Computed values

SiC (space group #186), Al substituting for C at the (0001) triple Shockley-type stacking fault, (5,3) in Zhdanov notation,, 4H polytype, Zhdanov numbers counted towards the Si face, charge -1
functional: HSE06 on r2SCAN geometries (VASP)
remark: not checked against measurements; uncertain by about 0.01 eV from the potential step across the fault
energy change on moving the guest from a bulk cubic site on its lower-energy side of the polar fault to the site nearest the fault plane (negative if bound): 0.006 eV

polar orthorhombic (Pca21) HfO2 with uncompensated vacancies on 1.56% of the O sites, (111) film at 0% biaxial strain, Hf32O63 cell, uniform polarization reversal with the polar and spacer layers swapping roles
functional: r2SCAN+rVV10
remark: this method missed its lab check; another path to the same state is lower; real films switch at far lower fields
ideal coercive field from the steepest point of the switching energy profile, forward: 17.4 MV/cm
backward intrinsic coercive field (maximum-slope estimate from the switching path): 15.6 MV/cm

non-crystalline In–Ga–Zn oxide with [In]:[Ga]:[Zn] = 10:1:1, O atom (bonded to 4 In; 2.58 Å from the defect) at interstitial H (charge -1; as a hydroxyl; nearest metals Zn at 2.5 Å, In at 2.6 Å, In at 2.6 Å, In at 3.0 Å and In at 3.3 Å)
functional: DFT-r2SCAN
remark: not checked against measurements; a learned potential made the glass; it may ionize in a larger cell; metals trap two of the electrons, and in HSE06 such forms are almost never as stable as charge +1; without the cell's charged background, about 0.2 eV higher per unit of positive charge; with the core hole its sign may differ
initial-state O 1s core-level binding energy shift relative to the O average in the defect-free film: 0.16 eV
initial-state oxygen 1s core-electron binding energy minus that of the same atom without the defect: 0.10 eV

cubic Y2O3, interstitial B atom
functional: r2SCAN with HSE06 band edges
remark: a lower state may be missing; the host's gap may be too narrow
(+/0) charge transition level above the VBM: 4.51 eV
(+/0) charge transition level below the CBM: 1.14 eV
(0/−) charge transition level above the VBM: 4.92 eV
(0/−) charge transition level below the CBM: 0.73 eV

Ge + Hf system (two neutral atoms in free space), lowest electronic state found, spin-unrestricted
functional: scalar-relativistic r2SCAN
net number of unpaired spins at a separation of 0.8 Å: 2
net number of unpaired spins at a separation of 0.9 Å: 2
net number of unpaired spins at a separation of 1 Å: 2
net number of unpaired spins at a separation of 1.1 Å: 2
net number of unpaired spins at a separation of 1.2 Å: 2
net number of unpaired spins at a separation of 1.3 Å: 2

gas-phase reaction InMe2(NEt2) → InHMe2 + EtN=CHMe
functional: PBE0-D3(BJ)
imaginary frequency of the transition state (absolute value): 716 1/cm
C-H distance of the breaking bond at the TS: 1.684 Å
In-N distance of the breaking bond at the TS: 2.313 Å
length of the incipient In-H bond at the first-order saddle point: 1.904 Å

clean (110) surface of molybdenum, reaction C3H10NSi* + H2 → C3H11NSi + H* at a full inhibitor layer of hexamethyldisilazane (bound by SiMe3(NHSiMe3) → SiC3H10N* + SiC3H9*; 1.3 per nm²), 1.54 nm² cell, gas at 10 Pa
functional: transition-state theory on optB88-vdW//r2SCAN+rVV10
remark: r2SCAN+rVV10 missed its lab check on layers' densities and losses; a barrierless path may exist; a higher saddle may lie on the way
log10 of the reverse rate constant in s⁻¹ at 250 °C: 7.8
log10 of the reaction probability per impingement at T = 250 °C: -7.8

slab model of the monoclinic ZrO2 (001) surface (P21/c, free-standing, 6 cation layers), with 4 H2O taken up on each face per 27 Å² cell
functional: r2SCAN+rVV10
remark: the same calculation in HSE06 missed its lab check; some molecules are loosely bound and turn easily; sensitive to the arrangement of H; the k-mesh can miss a band edge
ionization energy (IE) from the bulk VBM to the mean vacuum level of the two faces: 6.83 eV

AlN (space group #186), V_N at the c-type threading screw dislocation, Burgers vector [0001], line along [0001], lowest core structure found, one defect per 10.0 Å of line
functional: DFT-r2SCAN
remark: this method missed its lab check in Si
binding energy to the dislocation (positive = attractive) at a Fermi level 1.18 eV above the VBM: 3.65 eV
binding energy to the dislocation (positive = attractive) at a Fermi level 3.33 eV above the VBM: 4.73 eV

gas-phase reaction e + Pd(OH) → OH⁺ + Pd + 2e
functional: B2GP-PLYP-D3(BJ)//ωB97X-D3(BJ)
remark: not checked against measurements
0 K thermochemical threshold energy: 15.13 eV

bare Pt(111), reaction MoO2Cl2 → MoOCl2* + O* (dissociative adsorption), 1.07 nm² cell
functional: transition-state theory on rev-vdW-DF2//r2SCAN+rVV10
remark: r2SCAN+rVV10 missed its lab check on barriers; its electronic state is in doubt; other bonds change too
base-10 logarithm of the per-site rate (s⁻¹, per free site) of barrier crossing from the gas at 1 Torr and 100 °C: -0.3
base-10 logarithm of the per-site rate (s⁻¹, per free site) of barrier crossing from the gas at 1 Torr and 200 °C: -0.2
base-10 logarithm of the per-site rate (s⁻¹, per free site) of barrier crossing from the gas at 1 Torr and 300 °C: -0.1
base-10 logarithm of the per-site rate (s⁻¹, per free site) of barrier crossing from the gas at 1 Torr and 400 °C: -0.1

hydroxylated α-Al2O3(0001) (15.3 bridging OH/nm²), surface Al atom (bonded to 5 O; 1.4 Å below the adsorbate-free surface's top heavy atom) beside intact adsorbed BCl3, coverage 0.73 per nm²
functional: PBEsol ΔSCF on r2SCAN+rVV10 geometries
remark: its lab check passed, but had no case like this; a bond of the surface opens
Al 2p3/2 chemical shift referenced to the substrate's own Al 2p3/2 line: 0.48 eV

Cl(ads) on bare Pd(111), atomic adsorption, coverage 0.95 per nm²
functional: RPBE
remark: the same calculation in r2SCAN+rVV10 missed its lab check
electronic adsorption energy ΔE_ads, exothermic negative: -2.71 eV
adsorption energy relative to ½ Cl2: -1.41 eV

bare wurtzite ZnO(10-10), reaction Zn(CH3COO)* + CH3COOH(g) → Zn(CH3COO)2* + H* (on O) at a top Zn atom (originally bonded to 3 O), 1.34 nm² cell
functional: HSE06-D3(BJ)//r2SCAN+rVV10
remark: not checked against measurements; a state may be metastable
reaction energy of ligand uptake: -1.64 eV

initially bare MgO(100), after adsorbing 8.5 HBr per nm², removal of one surface atom as H2O(g), 1.41 nm² cell
functional: HSE06//r2SCAN+rVV10
remark: not checked against measurements; a rebuilt layer, which a real surface needn't reach; an upper bound
minimum removal energy over the sites sampled, any ligands coming from the surface: 2.03 eV

beta-Si3N4 (space group P63/m), Mg on Si's site, charge -1, Cs symmetry, local vibrational mode: the 3rd highest of 3, mostly of atoms other than the defect's Mg, in a phonon gap
functional: PBEsol at r2SCAN's lattice
remark: its lab check passed, but had no case like this; may lie within the host's longitudinal optical band
harmonic wavenumber ν̃: 763 1/cm